Calculated properties

tetragonal Cd1 La2 Pd2 in P4/mbm, No. 127 by r²SCAN+rVV10 (remark: doubtful) => density of states within about 0.2 eV of the Fermi level 0.662 states/eV per atom
monoclinic Mo1 Re1 S4 in C2/m, No. 12, 2D sheet, 2 layers by r²SCAN+rVV10 => density of states within about 0.2 eV of the Fermi level 0.436 states/eV per atom
CoFe in P-6m2, (11-20) surface, 8.6 Å film by DFT-LDA (remark: doubtful) => density of states within about 0.2 eV of the Fermi level 2.496 states/eV per atom
hcp Cu in P63/mmc, (0001) surface, 8.3 Å film by GGA-PBEsol => density of states within about 0.2 eV of the Fermi level 0.361 states/eV per atom
tetragonal In in I4/mmm, No. 139, (001) surface, 9.1 Å film by PW91 (remark: doubtful) => density of states within about 0.2 eV of the Fermi level 0.567 states/eV per atom
orthorhombic ordered Zr1.5Ti0.5N in Amm2, No. 38, (010) surface, 15.4 Å film by GGA-PBE => density of states within about 0.2 eV of the Fermi level 0.779 states/eV per atom
orthorhombic Ge1 Pd1 Pt1 Si1 in Pmn21, No. 31, (100) surface, 5.4 Å film by GGA-PBEsol => density of states within about 0.2 eV of the Fermi level 0.487 states/eV per atom
Nb1 O4 Ti1, (100)-oriented slab, about 10 Å thick ({110} on the underlying tetragonal axes) by RPBE (remark: doubtful: a missing or small moment may come from starting with too little spin, or none) => density of states within about 0.2 eV of the Fermi level 0.414 states/eV per atom
trigonal Ga1 Mo1 Si1 in P3212, No. 153, (0001) surface, 13.2 Å film by GGA-PBE => density of states within about 0.2 eV of the Fermi level 0.652 states/eV per atom
rhombohedral Co3 Ta1 in R-3m, No. 166, (0001) surface, 10.3 Å film by GGA-PBEsol => density of states within about 0.2 eV of the Fermi level 0.914 states/eV per atom, spin polarisation near the Fermi level -56.60 %, largest spin moment on one atom 1.075 μB
hexagonal Li1 Mg7 in P-6m2, No. 187 by PBE+D3(BJ) => density of states within about 0.2 eV of the Fermi level 0.316 states/eV per atom
orthorhombic Br1 P1 Pb1 Zr1 in Pmn21, No. 31 by optB88-vdW => density of states within about 0.2 eV of the Fermi level 0.423 states/eV per atom
rutile WO2, (001) surface, 6.8 Å film by GGA-PBE (remark: doubtful) => density of states within about 0.2 eV of the Fermi level 0.151 states/eV per atom
α-Ta2C in P-3m1, (10-10) surface, 5.4 Å film by GGA-PBEsol => density of states within about 0.2 eV of the Fermi level 0.968 states/eV per atom
TiSi2-type TiGe2, (001) surface, 11.0 Å film by optB88-vdW => density of states within about 0.2 eV of the Fermi level 0.775 states/eV per atom
corundum V2O3 in R-3c, No. 167 by PBEsol+U (remark: doubtful) => density of states within about 0.2 eV of the Fermi level 0.097 states/eV per atom, spin polarisation near the Fermi level 100 %
omega-Zr, (0001) surface, 14.5 Å film by GGA-PBE => density of states within about 0.2 eV of the Fermi level 1.080 states/eV per atom
monoclinic ordered WSe0.25Te1.75 in Pm, No. 6, 2D sheet, 1 layer by PBE+D3(BJ) => density of states within about 0.2 eV of the Fermi level 0.200 states/eV per atom
trigonal In1 Ni1 Sb1 Zn1 in P3m1, No. 156, (11-20) surface, 6.4 Å film by GGA-PBE => density of states within about 0.2 eV of the Fermi level 0.672 states/eV per atom
rhombohedral Al1 Cu1 in R-3m, No. 166 by rev-vdW-DF2 => density of states within about 0.2 eV of the Fermi level 0.311 states/eV per atom
zincblende TaC by WC => density of states within about 0.2 eV of the Fermi level 0.362 states/eV per atom, mean Fermi velocity 6.924 10⁵ m/s
MoWSi4 in Cmmm, (100) surface, 6.8 Å film by GGA-PBEsol => density of states within about 0.2 eV of the Fermi level 0.633 states/eV per atom
monoclinic ordered Zr0.5Ti0.5GeSi in C2, No. 5, (100) surface, 6.6 Å film by GGA-PBEsol => density of states within about 0.2 eV of the Fermi level 0.584 states/eV per atom
Co1 Fe2, (001)-oriented slab, about 12 Å thick ({110} on the underlying cubic axes), with Ru for the outermost Fe by GGA-PBEsol => density of states within about 0.2 eV of the Fermi level 1.429 states/eV per atom, spin polarisation near the Fermi level -24.62 %, largest spin moment on one atom 2.542 μB